First-principles data

Compound & Method & Valence offset (film less substrate) [eV] & Conduction offset (film less substrate) [eV] \\
\hline
antifluorite Mg₂Si(110) on top of tetragonal Ba₂ZnN₂(110) & r2SCAN+rVV10 with HSE06 band edges & 1.02 & 0.376 \\